Y2Pt4CuAs3 [P-4m2] by r2SCAN => reflectivity (450 nm) 43 %, reflectivity (550 nm) 44 %, reflectivity (633 nm) 47 %, reflectivity (650 nm) 47 %
HfTi₆Mn₂ [#12] by r2SCAN => magnitude of e²qQ/h at the Mn site 17.0 MHz, highest ν_NQR(Mn) 5.03 MHz
C₁₂H₁₀CrO₆ [#4] by r2SCAN+rVV10 shifted to the HSE06 gap => static refractive index n(0) 1.85, optical permittivity ε_opt 3.42, real refractive index (589 nm) 1.93, static electronic birefringence 0.092, birefringence at 589 nm 0.168, ν_d 12
RbGeF₅ [#123] by r2SCAN => electron effective mass in the ab plane 0.75 m₀, electron mass parallel to the c-axis 0.56 m₀